Simulation summary

r²SCAN+D3(BJ) run on orthorhombic MgIn2Ga in F222 (remark: doubtful: it includes the strain energy of another functional's geometry) finished: energy relative to the composition-weighted average of In3Ga and Mg3Ga in their I4/mmm forms = -52.12 meV per atom